Calculated properties

TaMnIrAl in F-43m by MACE-MPA-0 (machine-learned potential) => volume 14.2 Å³/atom